{"formula": "Sn3Ge5Se3Te5", "sg": "Pm", "case": "neutral Sn interstitial, 32-atom cell", "xc": "DFT-PBEsol", "maximum change in position of a host atom [angstrom]": 2.386}
{"formula": "trigonal MnCa2Br6", "sg": "P-31m, no. 162", "case": "Ca_i^{0} center, 27-atom supercell", "xc": "r2SCAN+rVV10", "maximum change in position of a host atom [angstrom]": 3.236}
{"formula": "orthorhombic AuRb4Br3", "sg": "Cmmm, no. 65", "case": "Br_i^{0} center, 32-atom supercell", "xc": "DFT-r2SCAN", "maximum change in position of a host atom [angstrom]": 2.262}
{"formula": "tetragonal NiPdPtCo", "sg": "I-4m2, no. 119", "case": "C_i^{0} center, 32-atom supercell", "xc": "DFT-PBEsol", "maximum change in position of a host atom [angstrom]": 0.250}
{"formula": "Mg7ZnO8", "sg": "Cm", "case": "neutral O interstitial, 32-atom cell", "xc": "DFT-HSE06", "maximum change in position of a host atom [angstrom]": 0.661}
{"formula": "trigonal ordered In0.25Ga0.75Te0.75S0.25", "sg": "P3m1, no. 156", "case": "In_i^{0} center, 32-atom supercell", "xc": "rVV10", "maximum change in position of a host atom [angstrom]": 3.389}
{"formula": "monoclinic Sc2Te3 (scandium(III) telluride)", "sg": "C2/m, no. 12", "case": "Sc_i^{0} center, 30-atom supercell", "xc": "DFT-r2SCAN", "maximum change in position of a host atom [angstrom]": 0.061}
{"formula": "tetragonal W2VB2", "sg": "P4/mbm, no. 127", "case": "H_i^{0} center, 30-atom supercell", "xc": "DFT-r2SCAN", "maximum change in position of a host atom [angstrom]": 0.084}